First-principles data

formula	case	functional	remark	N 1s core-level shift relative to N bonded to 2 C and one Hf in gas-phase Hf(NEtMe)4 [eV]	N 1s core-level shift in the initial-state approximation, referenced to N bonded to 2 C and one Hf in the free Hf(NEtMe)4 molecule [eV]	final-state component of ΔBE(N 1s) vs. N bound to 2 C and Hf in Hf(NEtMe)4(g) [eV]
hydroxylated α-cristobalite SiO2(101) (single silanols, 4.9 OH/nm²)	N atom (in C8H23HfN4; bonded to 2 C and Hf; one of 2 alike) of the adsorbed product of the step O-Hf(NEtMe)3* + Me2NNH2 → O-Hf(NEtMe)2(NHNMe2)* + HNEtMe (earlier: Hf(NEtMe)4 binds at O-H and loses NEtMe as HNEtMe), adsorption density 0.61 nm⁻²	r2SCAN ΔSCF on r2SCAN+rVV10 geometries	not checked against measurements; the product may have lower forms	-0.15	0.34	-0.49